First-principles data

orthorhombic BiCu₃O₂(SeO₃)₂Cl (space group Pmmn, no. 59), using the r2SCAN-rVV10 relaxed structure / HSE (remark: on the structure from r²SCAN+rVV10, of the electrons alone, at long wavelengths) / RI: 1.99 / n_max − n_min: 0.0897
tetragonal Ca₂MgSi₂O₇ (dicalcium magnesium disilicate) (space group P4̄2₁m, no. 113) / GGA-PBEsol (remark: of the electrons alone, at long wavelengths) / RI: 1.72 / n_max − n_min: 0.00977; vs measured: refractive index 1.63 (akermanite, at 589 nm, single value for birefringent crystal), size of the birefringence 0.008 (åkermanite)
monoclinic HgSb₄S₈ (space group C2/c, no. 15) / GGA-PBEsol (remark: of the electrons alone, at long wavelengths) / RI: 3.64 / n_max − n_min: 0.644
β-lithium metagallate / HSEsol (remark: of the electrons alone, at long wavelengths) / RI: 1.73 / n_max − n_min: 0.0277; vs measured: refractive index 1.7351 (single crystal, at 580 nm, least principal value)
trigonal lithium metaniobate, using the r2SCAN-rVV10 relaxed structure / r²SCAN (remark: of the electrons alone, at long wavelengths) / RI: 2.22 / n_max − n_min: 0.0530; vs measured: refractive index 2.15 (at 1300 nm), size of the birefringence 0.09 (single crystal, at 589 nm)
LiCuVO4 (space group Imma) / PBE+U (remark: of the electrons alone, at long wavelengths) / RI: 2.56 / n_max − n_min: 0.692
orthorhombic BaY₂ZnO₅ (space group Pnma, no. 62) / RPBE (remark: of the electrons alone, at long wavelengths) / RI: 2.12 / n_max − n_min: 0.0229
bixbyite In2O3 (space group Ia-3) / HSE (remark: of the electrons alone, at long wavelengths) / RI: 2.01 / n_max − n_min: 0.000; vs measured: refractive index 2.08 (cubic, Tl2O3 type, at 589.3 nm)
columbite cobalt(II) niobate, structure relaxed with r2SCAN+D3 / HSE (remark: on the structure from r²SCAN+D3, of the electrons alone, at long wavelengths) / RI: 2.24 / n_max − n_min: 0.119
triclinic Ag₂Mo₂O₇ (disilver dimolybdate) (space group P1̄, no. 2) / HSE (remark: it relaxed far from the starting structure; of the electrons alone, at long wavelengths) / RI: 2.05 / n_max − n_min: 0.166
CoTa2O6 (space group P42/mnm) / GGA-PBE (remark: of the electrons alone, at long wavelengths) / RI: 2.60 / n_max − n_min: 0.0895
orthorhombic caesium lead bromide / HSE (remark: of the electrons alone, at long wavelengths) / RI: 1.96 / n_max − n_min: 0.0216